| Crystal | Symmetry | Functional | Result |
|---|---|---|---|
| Li2ZnSiO4 | Pmn21 | r²SCAN | hydrostatic piezoelectric charge coefficient 0.1 pC/N; lowest principal piezoelectric d coefficient (E ∥ polar axis) -4.0 pC/N; maximum shear-mode piezoelectric charge coefficient 9.5 pC/N; maximum thickness-shear electromechanical coupling coefficient k² 8.25 % |
| Sc3MgIn4 | I4/mmm | r²SCAN | G-modulus 43 GPa; modulus of elasticity in tension 107 GPa |
| CsPO2N2H4 | P4_32_12 | r²SCAN | net magnetization 0.0 μB/atom |
| ZrCu5 | F-43m | r²SCAN | enthalpy of formation -0.1 eV atom⁻¹ |
| BaNiOsO6 | P312 | r2SCAN, with independent particles | extinction coefficient κ of the film at a wavelength of 193 nm 0.25; thin-film refractive index (n) at λ = 193 nm 1.72 |
| Au2Ta4O11 | Cc | r²SCAN | volume per atom 12 Å³ per atom |
| delta-Lu6UO12 | - | DD-RSH-CAM with spin-orbit coupling | calculated bandgap difference (lowest direct − fundamental, DD-RSH-CAM) 0.04 eV |
| kesterite Cu2ZnSnS4 | - | HSE06 | calculated Eg (direct) 1.34 eV |
| ordered ZnSe0.25S0.75 | Pmn2_1 | r2SCAN+rVV10 | phonon thermal conductivity κph in the direction where it is highest, from the Boltzmann equation with r2SCAN at 300 K 20.58 W/m·K |
| ZrSnO4 | P2/c | an independent-particle absorption spectrum (r2SCAN, shifted to HSE06's gap) | calculated optical absorption edge minus bandgap 0.18 eV; birefringence at a wavelength of 589 nm 0.063; index of refraction n for 589 nm light 2.04 |
| (221)-oriented Cu2ZnSiTe3S surface | Cm | r²SCAN | surface formation energy 0.4 J/m² |
| CaSn5O11 | Cmcm | r²SCAN | volume per atom 14 Å³ per atom |